First-principles data

Ba3Pt2Ga9 (Immm) | r²SCAN | absorptive part of the interband relative permittivity at 3 eV: 12 | absorptive part of the interband relative permittivity at 5 eV: 6.6
Zr3Ru2 (P4/mmm) | r²SCAN | absorptive part of the interband relative permittivity at 3 eV: 18 | absorptive part of the interband relative permittivity at 5 eV: 12
Zn2Ga6Al (R3) | r²SCAN | absorptive part of the interband relative permittivity at 0.5 eV: 224 | absorptive part of the interband relative permittivity at 0.75 eV: 145 | absorptive part of the interband relative permittivity at 1 eV: 100 | absorptive part of the interband relative permittivity at 1.25 eV: 72 | absorptive part of the interband relative permittivity at 1.5 eV: 50 | absorptive part of the interband relative permittivity at 2 eV: 26
Ni4Pd (Immm) | r²SCAN | absorptive part of the interband relative permittivity at 3 eV: 9.8 | absorptive part of the interband relative permittivity at 5 eV: 4.6
BaNiCuZn (R3m) | r²SCAN | absorptive part of the interband relative permittivity at 0.5 eV: 86 | absorptive part of the interband relative permittivity at 0.75 eV: 33 | absorptive part of the interband relative permittivity at 1 eV: 20 | absorptive part of the interband relative permittivity at 1.25 eV: 14 | absorptive part of the interband relative permittivity at 1.5 eV: 17 | absorptive part of the interband relative permittivity at 2 eV: 13
Nb2BS (P63/mmc) | r²SCAN | absorptive part of the interband relative permittivity at 0.5 eV: 32 | absorptive part of the interband relative permittivity at 0.75 eV: 43 | absorptive part of the interband relative permittivity at 1 eV: 43 | absorptive part of the interband relative permittivity at 1.25 eV: 28 | absorptive part of the interband relative permittivity at 1.5 eV: 17 | absorptive part of the interband relative permittivity at 2 eV: 13
Mg2Rh3Sb2 (R3m) | r²SCAN | absorptive part of the interband relative permittivity at 0.5 eV: 27 | absorptive part of the interband relative permittivity at 0.75 eV: 33 | absorptive part of the interband relative permittivity at 1 eV: 26 | absorptive part of the interband relative permittivity at 1.25 eV: 24 | absorptive part of the interband relative permittivity at 1.5 eV: 27 | absorptive part of the interband relative permittivity at 2 eV: 12
LaPdAg (Pmma) | r²SCAN | absorptive part of the interband relative permittivity at 0.5 eV: 53 | absorptive part of the interband relative permittivity at 0.75 eV: 38 | absorptive part of the interband relative permittivity at 1 eV: 30 | absorptive part of the interband relative permittivity at 1.25 eV: 24 | absorptive part of the interband relative permittivity at 1.5 eV: 17 | absorptive part of the interband relative permittivity at 2 eV: 11
Mg4RhZn3 (P4/mmm) | r²SCAN | absorptive part of the interband relative permittivity at 0.5 eV: 82 | absorptive part of the interband relative permittivity at 0.75 eV: 67 | absorptive part of the interband relative permittivity at 1 eV: 53 | absorptive part of the interband relative permittivity at 1.25 eV: 46 | absorptive part of the interband relative permittivity at 1.5 eV: 34 | absorptive part of the interband relative permittivity at 2 eV: 13
Y8NiSe3S4 (R-3m) | r²SCAN | absorptive part of the interband relative permittivity at 0.5 eV: 46 | absorptive part of the interband relative permittivity at 0.75 eV: 43 | absorptive part of the interband relative permittivity at 1 eV: 27 | absorptive part of the interband relative permittivity at 1.25 eV: 14 | absorptive part of the interband relative permittivity at 1.5 eV: 8.3 | absorptive part of the interband relative permittivity at 2 eV: 5.3
Ni5Si2 (C2/c) | r²SCAN | absorptive part of the interband relative permittivity at 0.5 eV: 77 | absorptive part of the interband relative permittivity at 0.75 eV: 46 | absorptive part of the interband relative permittivity at 1 eV: 36 | absorptive part of the interband relative permittivity at 1.25 eV: 26 | absorptive part of the interband relative permittivity at 1.5 eV: 22 | absorptive part of the interband relative permittivity at 2 eV: 15
ZrAu2Al2 (P4/nmm) | r²SCAN | absorptive part of the interband relative permittivity at 0.5 eV: 51 | absorptive part of the interband relative permittivity at 0.75 eV: 40 | absorptive part of the interband relative permittivity at 1 eV: 26 | absorptive part of the interband relative permittivity at 1.25 eV: 17 | absorptive part of the interband relative permittivity at 1.5 eV: 18 | absorptive part of the interband relative permittivity at 2 eV: 16
VWC (P3m1) | r²SCAN | absorptive part of the interband relative permittivity at 0.5 eV: 29 | absorptive part of the interband relative permittivity at 0.75 eV: 24 | absorptive part of the interband relative permittivity at 1 eV: 32 | absorptive part of the interband relative permittivity at 1.25 eV: 39 | absorptive part of the interband relative permittivity at 1.5 eV: 26 | absorptive part of the interband relative permittivity at 2 eV: 21
La6SiAs2Te3 (C2/m) | r²SCAN+rVV10 | absorptive part of the interband relative permittivity at 3 eV: 7.5 | absorptive part of the interband relative permittivity at 5 eV: 8.8
La3InGa2 (P4/mmm) | r²SCAN | absorptive part of the interband relative permittivity at 3 eV: 10 | absorptive part of the interband relative permittivity at 5 eV: 6.7
Nb15Mo (Cmmm) | r²SCAN | absorptive part of the interband relative permittivity at 3 eV: 19 | absorptive part of the interband relative permittivity at 5 eV: 21
Pt2InSe3 (P-3m1) | r²SCAN | absorptive part of the interband relative permittivity at 0.5 eV: 42 | absorptive part of the interband relative permittivity at 0.75 eV: 41 | absorptive part of the interband relative permittivity at 1 eV: 34 | absorptive part of the interband relative permittivity at 1.25 eV: 21 | absorptive part of the interband relative permittivity at 1.5 eV: 16 | absorptive part of the interband relative permittivity at 2 eV: 15
ScW4Mo5 (P4/mmm) | r²SCAN | absorptive part of the interband relative permittivity at 0.5 eV: 190 | absorptive part of the interband relative permittivity at 0.75 eV: 93 | absorptive part of the interband relative permittivity at 1 eV: 51 | absorptive part of the interband relative permittivity at 1.25 eV: 43 | absorptive part of the interband relative permittivity at 1.5 eV: 37 | absorptive part of the interband relative permittivity at 2 eV: 32
AgCuO2 (C2/m) | r²SCAN | absorptive part of the interband relative permittivity at 0.5 eV: 13 | absorptive part of the interband relative permittivity at 0.75 eV: 14 | absorptive part of the interband relative permittivity at 1 eV: 18 | absorptive part of the interband relative permittivity at 1.25 eV: 9.2 | absorptive part of the interband relative permittivity at 1.5 eV: 12 | absorptive part of the interband relative permittivity at 2 eV: 7.7
Y3AuC2 (P63/mmc) | r²SCAN | absorptive part of the interband relative permittivity at 3 eV: 9.1 | absorptive part of the interband relative permittivity at 5 eV: 4.8
La2Cu4Al5 (Fmmm) | r²SCAN | absorptive part of the interband relative permittivity at 3 eV: 14 | absorptive part of the interband relative permittivity at 5 eV: 8.3
MgCu2Au (Pmmn) | r²SCAN | absorptive part of the interband relative permittivity at 3 eV: 5.9 | absorptive part of the interband relative permittivity at 5 eV: 4.0
ScNbCu (P4/nmm) | r²SCAN | absorptive part of the interband relative permittivity at 3 eV: 18 | absorptive part of the interband relative permittivity at 5 eV: 10
LaSnSb2 (C2221) | r²SCAN+rVV10 | absorptive part of the interband relative permittivity at 3 eV: 17 | absorptive part of the interband relative permittivity at 5 eV: 7.8
LaYRh4Ge4 (P4/mmm) | r²SCAN | absorptive part of the interband relative permittivity at 3 eV: 10 | absorptive part of the interband relative permittivity at 5 eV: 8.8
Cu2SbTe (P-6m2) | r²SCAN | absorptive part of the interband relative permittivity at 0.5 eV: 60 | absorptive part of the interband relative permittivity at 0.75 eV: 49 | absorptive part of the interband relative permittivity at 1 eV: 47 | absorptive part of the interband relative permittivity at 1.25 eV: 22 | absorptive part of the interband relative permittivity at 1.5 eV: 17 | absorptive part of the interband relative permittivity at 2 eV: 13
CoNi9Zn2 (P4/mmm) | r²SCAN | absorptive part of the interband relative permittivity at 0.5 eV: 76 | absorptive part of the interband relative permittivity at 0.75 eV: 95 | absorptive part of the interband relative permittivity at 1 eV: 69 | absorptive part of the interband relative permittivity at 1.25 eV: 40 | absorptive part of the interband relative permittivity at 1.5 eV: 26 | absorptive part of the interband relative permittivity at 2 eV: 21
Au3In2Sn2 (C2/m) | r²SCAN | absorptive part of the interband relative permittivity at 0.5 eV: 84 | absorptive part of the interband relative permittivity at 0.75 eV: 67 | absorptive part of the interband relative permittivity at 1 eV: 50 | absorptive part of the interband relative permittivity at 1.25 eV: 32 | absorptive part of the interband relative permittivity at 1.5 eV: 26 | absorptive part of the interband relative permittivity at 2 eV: 25
SrMg2Ag2 (I4/mmm) | r²SCAN | absorptive part of the interband relative permittivity at 0.5 eV: 52 | absorptive part of the interband relative permittivity at 0.75 eV: 55 | absorptive part of the interband relative permittivity at 1 eV: 38 | absorptive part of the interband relative permittivity at 1.25 eV: 29 | absorptive part of the interband relative permittivity at 1.5 eV: 17 | absorptive part of the interband relative permittivity at 2 eV: 6.7
Mg2IrZn2 (C2/c) | r²SCAN | absorptive part of the interband relative permittivity at 3 eV: 14 | absorptive part of the interband relative permittivity at 5 eV: 6.5
ZrNi2Si2 (I4/mmm) | r²SCAN | absorptive part of the interband relative permittivity at 0.5 eV: 35 | absorptive part of the interband relative permittivity at 0.75 eV: 23 | absorptive part of the interband relative permittivity at 1 eV: 17 | absorptive part of the interband relative permittivity at 1.25 eV: 14 | absorptive part of the interband relative permittivity at 1.5 eV: 11 | absorptive part of the interband relative permittivity at 2 eV: 15
CaUP2 (R-3m) | r²SCAN | absorptive part of the interband relative permittivity at 0.5 eV: 12 | absorptive part of the interband relative permittivity at 0.75 eV: 4.3 | absorptive part of the interband relative permittivity at 1 eV: 3.4 | absorptive part of the interband relative permittivity at 1.25 eV: 3.6 | absorptive part of the interband relative permittivity at 1.5 eV: 6.7 | absorptive part of the interband relative permittivity at 2 eV: 11